DFT results

crystal  space group  functional  bulk modulus [GPa]
Ir₅CrMo₂  Amm2  DFT (r2SCAN)  317
VGa₃O₇  R3m  DFT (r2SCAN)  153
Hf₃SrN₄  P6₃/mmc  DFT (PBEsol)  214
V₄BaO₉  P4/n  r2SCAN+U  51
Y₂Ge  Pnma  DFT (r2SCAN)  67
Ba₈Sb₁₀O₂₇  R3  DFT (r2SCAN)  69
K₂GeP₂  Ibam  r2SCAN+rVV10  28
VK₂S₂F  P-3m1  r2SCAN+rVV10  49
Mn₃NbHf₂  P6₃/mmc  DFT (r2SCAN)  105
CrCuF₆  R-3  r2SCAN+U  57
Ga₃Mn₂  P4₁32  DFT (r2SCAN)  66
Nb2GaC MAX phase  P63/mmc  DFT (r2SCAN)  188
ZrCu₂Cs₂Se₄  C222  r2SCAN+rVV10  32
AuPd₄B  C2/m  DFT (r2SCAN)  168
Ga₂NiLu  Cmcm  DFT (r2SCAN)  112
In₂AgSe₄  I-4  r2SCAN+rVV10  34
Zr4ON3  Cmmm  DFT (r2SCAN)  239
Ir₂ScB₂  I4/mmm  DFT (r2SCAN)  227
Ruddlesden-Popper Mo₂Sr₃O₇  -  DFT (r2SCAN)  159
DyTlTe₂  R-3m  DFT (r2SCAN)  34
MgK₆O₄  P6₃mc  r2SCAN+rVV10  42
GaCu₂Ca₂  Immm  DFT (r2SCAN)  55
CuSbS₃  Cc  r2SCAN+rVV10  29
W₄Gd₂O₁₅  P2₁/c  r2SCAN+U+rVV10  48